Calculated properties

Calculations on orthorhombic Cr2HgN in Pmmn with PET-OMat-S (machine-learned potential) yield a bulk modulus K of 112 GPa.
When InGaO3 (β-Ga2O3 type, C2/m) is measured, the band gap is 3.3 eV (approximate). Calculations on orthorhombic InGaO3 in Cmc2_1 with v2-sregTM yield a calculated bandgap of 1.99 eV.
Calculations on rhombohedral PtN2O2 in R-3m ([1-100] axis strained uniaxially by -1.2%) with HSE06+D3(BJ) yield an energy at which optical absorption first reaches 10 per micrometre of 3.939 eV, a spectral reflectance at 589 nm of 14.33 %, a refractive index n (λ = 589 nm) of 2.218, an imaginary part of the refractive index at 589 nm of 0.000, a refractive index n (λ = 193 nm) of 1.677 and an imaginary part of the refractive index at 193 nm of 1.615.
Calculations on tetragonal Sc2Cu2Ga in P4/mbm ([110] axis strained uniaxially by -1.2%) with DFT-r2SCAN yield an average transverse strain of 0.385 %.
Calculations on TiMnPtZn in I-4m2 with HSEsol yield a magnetic moment of 0.00 μ_B/atom.
With DFT-HSE06, we obtain for tetragonal HfCuSiAs in P4/nmm (+0.75% shear, axes [001] and [100]) a calculated bandgap of 0.00 eV.
With revTPSS, we obtain for tetragonal Ca2CoPtN in P4/mmm (remark: doubtful: it includes the strain energy of another functional's geometry) an enthalpy of formation of -0.56 eV atom⁻¹.
With SevenNet-0 (machine-learned potential), we obtain for cubic Cr4GaTe4Se4 in F-43m a Voigt–Reuss–Hill shear modulus of 12.91 GPa, an E_Hill of 34.74 GPa, an elastic modulus C11 of 48.08 GPa, an elastic modulus C12 of 32.20 GPa, an elastic modulus C44 of 17.87 GPa and a Poisson's ratio νH in the Hill approximation of 0.346.
Calculations on HfZr3O8 in P422 with DD-PBE0+SOC yield a calculated bandgap of 5.75 eV.
Calculations on Ti4C3O in Cmmm with DFT-HSE06 yield an atomic volume of 9.9 Å³/atom.
Calculations on tetragonal LiZnCdGaSe4 in I-4 with DFT-PBEsol yield an atomic volume of 24.1 Å³/atom.
With DFT-PBEsol, we obtain for orthorhombic Sr2HfS4 in Pbam an atomic volume of 24.1 Å³/atom.
Calculations on rhombohedral BaSrPCl in R3m with DFT-PBEsol yield a bulk modulus K of 32 GPa.
Calculations on monoclinic BaCoSeSO8 in Cm (FM configuration) with BEEF-vdW yield a magnetic moment of 0.25 μ_B/atom.
With DFT (LDA), we obtain for NiAs-type NbS a density of states within about 0.2 eV of the Fermi energy of 0.648 states/eV per atom and a mean Fermi velocity ⟨vF⟩ of 5.450 10⁵ m/s.
Calculations on Ni2Ru2Al5Si3 in Fmm2 with PET-OMat-S (machine-learned potential) (remark: without LO-TO splitting) yield a highest phonon wavenumber at q = 0 (without LO–TO splitting) of 382 cm-1.